When CuBa₂ [I4/mmm, #139] is calculated with rev-vdW-DF2, the lowest optical phonon at the zone centre (negative if imaginary) is 50.28 cm⁻¹.

When ordered Sn₀.₇₅Ge₀.₂₅Se [Cm, #8] (under 1 GPa pressure) is calculated with DFT (PBEsol), the lowest optical phonon at the zone centre (negative if imaginary) is 18.20 cm⁻¹.

We ran DFT (PBEsol) on GaInAl2O6 [P-3m1] and found that its lowest optical phonon at the zone centre (negative if imaginary) is 96.66 cm⁻¹, its mean electronic relative permittivity is 3.938, its mean lattice thermal conductivity at 300 K is 11.83 W/(m K), its lattice thermal conductivity across the c axis at 300 K is 12.46 W/(m K), its lattice thermal conductivity along the c axis at 300 K is 10.57 W/(m K) and its mean lattice thermal conductivity at 300 K with a single isotope of each element is 11.87 W/(m K).

We ran DFT (PBEsol) on Ru₂Si [P6̄2m, #189] (using the Co₂Si cell parameters) and found that its lowest optical phonon at the zone centre (negative if imaginary) is 154.5 cm⁻¹.